First-principles data

rev-vdW-DF2 run on LiFeP in P4/nmm, tetragonal (remark: doubtful) finished: electronic density of states near the Fermi level (within about 0.4 eV) = 0.483 states/eV per atom
PBE+D3(BJ) run on W2MoS6 in Cm, sheet, 1 layer finished: cleavage energy = 0.54 J m-2
HSE06@PBE run on silicon (Si) finished: calculated energy gap = 1.13 eV [experimental value: band gap 1.1 eV (crystalline)]
revPBE+D3(BJ) run on bismuth oxyselenide (Bi₂O₂Se) in I4/mmm, tetragonal, (101) slab, 7.4 Å thick layer finished: CBM depth below vacuum = 2.64 eV
r²SCAN run on SnGe₃Si₈ in P3m1, trigonal, neutral Ge on the Si site (site 3 of 8), pure-element reservoirs, 36-atom supercell (remark: doubtful: it includes the strain energy of another functional's geometry) finished: energy of formation = -0.07 eV
PBE0@PBE run on ordered Rb₀.₅K₀.₅AlF₄ in Cmmm, orthorhombic, Ga atom occupying an Al lattice site, 1 out of 4 finished: calculated largest gap near EF = 9.611 eV, calculated energy gap between occupied and unoccupied states = 9.611 eV
GGA-PBE run on TiAl₂(010) surface in Cmmm, orthorhombic, 12.2 Å thick layer finished: E_vac − EF = 4.25 eV
MACE-MPA-0 (machine-learned potential) run on Cd2Zn2Se3Te in Pmm2, Sb substituting for Se (site 2 of 2), 1 in 12 finished: substitution energy E_sub = 1.71 eV